The reaction N-H* + Hf(NMe2)4 → N-Hf(NMe2)3* + HNMe2 (Hf(NMe2)4 = tetrakis(dimethylamido)hafnium) at a full inhibitor layer of pinacolborane (bound by HBpin + H* → BC6H12O2* + H2; 1.7 per nm²), less one molecule per cell, on a-Si₃N₄ with 4.3 NH₂/nm² and 4.3 NH/nm² (A = 1.16 nm² per cell) was studied in r²SCAN+rVV10 (remark: not checked against measurements; crowded by its periodic images; its edge-sharing tetrahedra may be unusually reactive; one patch of a glass that a learned potential made; the slab has a lower form), where its reaction barrier from the adsorbed state equals 0.22 eV.
The reaction Ta(NtBu)(NMe2)3 → C10H26N4Ta* + H* (by C-H scission; Ta(NtBu)(NMe2)3 = (tert-butylimido)tris(dimethylamido)tantalum) at a full inhibitor layer of aniline (bound by aniline → C6H6N* + ½ H2; 2.6 per nm²) on clean (110) facet of Mo (A = 1.54 nm² per cell) was studied in r²SCAN+rVV10 (remark: not checked against measurements; other bonds change too), where its adsorbed-product state energy with respect to the isolated reactants equals -0.89 eV.
Within optB88-vdW//r²SCAN+rVV10, the reaction MoCl5 → MoCl4* + Cl* at a full inhibitor layer of (3-aminopropyl)triethoxysilane (bound by APTES → SiC7H18NO2* + C2H5O*; 1.3 per nm²), less one molecule per cell, on clean (110) facet of W (A = 1.48 nm² per cell) (remark: not checked against measurements) is found to have a transition-state energy referenced to the reactants at infinite separation of -6.41 eV and a shift of the transition-state energy by the inhibitor, inhibited less uninhibited surface, each at its best site of -0.42 eV.
Within transition-state theory on optB88-vdW//r²SCAN+rVV10, the reaction RuCpEt(CO)2 → Ru(C5H5)(CO)2* + Et* (RuCpEt(CO)2 = dicarbonyl(cyclopentadienyl)(ethyl)ruthenium) on clean (111) facet of Cu (cell footprint 0.88 nm², gas pressure set to 10 Pa) (remark: r2SCAN+rVV10 missed its lab check on sticking probabilities; a lower path may exist; the saddle may be that of another motion) is found to have a log10 of the forward rate constant from the adsorbed state (s⁻¹) at 250 °C of 3.9, a base-10 logarithm of the reverse rate coefficient in s⁻¹ at 250 °C of 0.0 and a log10 of forward reaction events per site per second at 250 °C, disregarding the reverse reaction of -2.1.
Within optB88-vdW//r²SCAN+rVV10, the reaction Ru(tmm)(CO)3 → Ru(tmm)(CO)2* + CO* (Ru(tmm)(CO)3 = tricarbonyl(trimethylenemethane)ruthenium) at a full inhibitor layer of butanoic acid (bound by nPrCOOH → C4H7O2* + ½ H2; 5.6 per nm²), less one molecule per cell, on pristine TiN(100) (A = 1.78 nm² per cell) (remark: not checked against measurements; a higher saddle may lie on the way; from a constrained structure, not a true saddle; its electronic state is in doubt) is found to have a reaction barrier from the adsorbed state of 2.60 eV.
The reaction O-H* + MoO2Cl2 → O-MoO2Cl* + HCl at a full inhibitor layer of aniline (bound by aniline + OH* → C6H6N* + H2O; 3.6 per nm²) on model of the native oxide film on cobalt, wurtzite CoO(0001) with bridging OH at a surface density of 5.7 nm⁻² (cell footprint 1.40 nm², gas pressure set to 10 Pa) was studied in transition-state theory on HSE06-D3(BJ)//r²SCAN+rVV10 (remark: not checked against measurements; with estimated vibrations), where its Arrhenius activation energy E_a with the adsorbed state as initial state, T = 400 °C equals 0.76 eV, its log10 of the forward rate constant from the adsorbed state (s⁻¹) at 400 °C equals 7.5, its base-10 logarithm of the reverse rate coefficient in s⁻¹ at 400 °C equals 9.0, its E_a,des of the gaseous product at 400 °C (Arrhenius) equals 0.41 eV, its 400 °C desorption rate constant of the gaseous product, as log10(k/s⁻¹) equals 12.6 and its log10 of the probability of reaction per gas-surface collision at 400 °C equals 0.0.
Within transition-state theory on rev-vdW-DF2//r²SCAN+rVV10, methoxo(methyl)bis(methylcyclopentadienyl)hafnium adsorbed on SiO₂(101) (α-cristobalite, 4.9 single SiOH/nm²) (A = 1.63 nm² per cell) (remark: not checked against measurements) is found to have an Arrhenius E_a for molecular desorption at 250 °C of 0.90 eV, a common logarithm of k_des in s⁻¹ for the molecularly adsorbed species leaving intact at 150 °C of 8.8, a common logarithm of k_des in s⁻¹ for the molecularly adsorbed species leaving intact at 250 °C of 10.9 and a common logarithm of k_des in s⁻¹ for the molecularly adsorbed species leaving intact at 350 °C of 12.3.
The reaction O-H* + Hf(NMe2)4 → O-Hf(NMe2)3* + HNMe2 (Hf(NMe2)4 = tetrakis(dimethylamido)hafnium) at a full inhibitor layer of butyl(dimethylamino)dimethylsilane (bound by SiMe2(nBu)(NMe2) + H* → SiC6H15* + C2H7N; 2.5 per nm²), less one molecule per cell, on amorphous HfO₂ with 6.7×10¹⁴ OH/cm² (cell footprint 1.19 nm², gas pressure set to 10 Pa) was studied in transition-state theory on optB88-vdW//r²SCAN+rVV10 (remark: not checked against measurements; one patch of a glass that a learned potential made; with estimated vibrations), where its base-10 logarithm of the per-site net rate in s⁻¹ at 150 °C, assuming no competing reactions equals 2.0, its base-10 logarithm of the per-site net rate in s⁻¹ at 250 °C, assuming no competing reactions equals 0.3 and its base-10 logarithm of the per-site net rate in s⁻¹ at 350 °C, assuming no competing reactions equals -0.8.